When CuCoPu2O8 (copper cobalt plutonium oxide) in Cmmm is calculated with r²SCAN+U, the mean electron effective mass is 4.30 electron masses.

We ran r²SCAN on MgGa2S4 in P-42m and found that its mean electron effective mass is 0.26 electron masses.

When CsFe2AuBr8 (cesium iron gold bromide) in C2/m is calculated with r²SCAN+U+rVV10, the mean electron effective mass is 13.00 electron masses.

When Ag2ZnAuCl6 (silver zinc gold chloride) in P1 is calculated with r²SCAN+rVV10, the mean electron effective mass is 19.00 electron masses.

We ran r²SCAN+rVV10 on HoTeI in Pmmn and found that its mean electron effective mass is 0.68 electron masses.

We ran r²SCAN+rVV10 on C11H11BrN2O2 in P21 and found that its mean electron effective mass is 6.30 electron masses.

When C12H10FN3O in P21 is calculated with r²SCAN+rVV10, the mean electron effective mass is 18.00 electron masses.

When Cs3Nd2ScTe6 (cesium neodymium scandium telluride) in C2/m is calculated with r²SCAN+rVV10, the mean electron effective mass is 0.54 electron masses.